Q: What does ωB97X-D3(BJ) give for gaseous SbCl (name: antimony monochloride)?
A: The distance between Sb and Cl is 2.327 Å.

Task: estimate the ωB97X-D3(BJ) result for gaseous SbCl2⁻ (singlet, anion of: antimony dichloride) (remark: a ground state's spin is unsure).
Answer: center–ligand internuclear distance R(Sb–Cl) 2.437 Å and ∠Cl–Sb–Cl 97 °

Q: What does ωB97X-D3(BJ) give for gaseous SbCl⁻ (doublet, anion of: antimony monochloride)?
A: The distance between Sb and Cl is 2.462 Å.

Task: estimate the PBE0-D3(BJ) result for gaseous SbCl2(NiPr2).
Answer: r(Sb-Cl) between the central atom and the ligand 2.363 Å, r(Sb-N) between the central atom and the ligand 1.980 Å, q(Sb) of the central atom, IAO 1.06 e and net atomic charge of the central antimony atom by Bader partitioning 1.60 e

Q: What does ωB97X-D3(BJ) give for gaseous SbClBr (name: bromochloroantimony)?
A: The distance between Sb and Cl is 2.326 Å, the distance between Sb and Br is 2.467 Å and the angle Br-Sb-Cl is 98 °.

Q: What does ωB97X-D3(BJ) give for gaseous SbCl3(OH2) (name: aquatrichloroantimony)?
A: The center–ligand internuclear distance R(Sb–Cl) is 2.343 Å, the distance between Sb and O is 2.744 Å, the smallest chlorine–antimony–chlorine angle is 94 °, the widest angle at antimony between two Sb–Cl bonds is 97 °, the smallest ∠(Cl–Sb–O) is 77 ° and the max. bond angle Cl-Sb-O is 167 °.

Q: What does ωB97X-D3(BJ) give for gaseous SbCl2(OMe)⁻ (doublet, anion of: dichloro(methoxo)antimony)?
A: The center–ligand internuclear distance R(Sb–Cl) is 2.590 Å, the distance between Sb and O is 1.964 Å, the ∠Cl–Sb–Cl is 162 ° and the angle Cl-Sb-O is 88 °.

Task: estimate the PBE0-D3(BJ) result for gaseous SbCl2(SH).
Answer: r(Sb-Cl) between the central atom and the ligand 2.346 Å, r(Sb-S) between the central atom and the ligand 2.407 Å, q(Sb) of the central atom, IAO 0.95 e and net atomic charge of the central antimony atom by Bader partitioning 1.47 e

Task: estimate the ωB97X-D3(BJ) result for gaseous SbCl2(SMe) (name: dichloro(methanethiolato)antimony).
Answer: center–ligand internuclear distance R(Sb–Cl) 2.338 Å, distance between Sb and S 2.363 Å, ∠Cl–Sb–Cl 95 ° and angle Cl-Sb-S 98 °